Calculated properties

- clean W(110), reaction Hf(OiPr)4 → Hf(OiPr)3* + OiPr* (Hf(OiPr)4 = tetraisopropoxohafnium) at a full inhibitor layer of butanethiol (bound by BuSH → C4H9* + S* + ½ H2; 2.7 per nm²), in-plane cell area 1.48 nm²: r2SCAN+rVV10 (remark: not checked against measurements; an unconfirmed saddle; the inhibitors move aside, over an unknown barrier) transition-state energy (relative to the separated reactants) 0.20 eV, activation barrier (from the adsorbed state) 1.19 eV, shift of the transition-state energy by the inhibitor (inhibited less uninhibited surface, each at its best site) 3.68 eV
- monoclinic hafnium(IV) oxide (space group P2<sub>1</sub>/c, no. 14), N-Sn pair (N<sub>O</sub>–Sn<sub>Hf</sub>), charge -1, on the O site with 4 Hf at 2.14 to 2.25 Å, atom: Hf with 6 O at 2.06 to 2.26 Å and 1 N at 2.19 Å, 2.2 Å from the defect: r2SCAN ΔSCF (remark: such values missed their lab check, which had only other elements; the frozen core may make Hf's shifts 10 to 20% too large) core-level Hf 4f binding-energy shift (relative to the perfect crystal) -0.64 eV, initial-state part of the Hf 4f shift (relative to the perfect crystal) -0.55 eV, final-state (screening) part of the Hf 4f shift (relative to the perfect crystal) -0.09 eV